PBE+D3(BJ) run on SnO (space group Pmn2_1), 2D form, 1-layer finished: reciprocal of the direction-averaged inverse hole effective mass = 1.048 m0
WC run on SnPdNiAu (space group P3m1) finished: volume = 17.9 Å^3/atom